DFT results

T2-MgAl2C2 (P-3m1), +2% uniaxial strain along [11-20] / GGA-PBEsol / mean electron mass 0.36 electron masses
potassium bromide (Fm-3m, No. 225), on the lattice of RbBr / r²SCAN / mean electron mass 0.42 electron masses [experimental value: unstrained KBr (Fm-3m): electron mass = 0.7 m_e (polaron, cyclotron resonance)]
B1 rubidium hydride / GGA-PBEsol / mean electron mass 0.46 electron masses
CaMg2N2 (P-3m1) / r²SCAN / mean electron mass 0.25 electron masses
cubic perovskite caesium cadmium bromide / GGA-PBEsol / mean electron mass 0.14 electron masses
layered α-lithium aluminum oxide, +1.6% biaxial strain in the (11-20) plane / GGA-PBE / mean electron mass 0.50 electron masses
cubic cerium dioxide, +2% uniaxial strain along [111] / LAK (remark: doubtful) / mean electron mass 3.74 electron masses
cubic perovskite CsHgF3 (Pm-3m), at 2.5 GPa / WC / mean electron mass 0.35 electron masses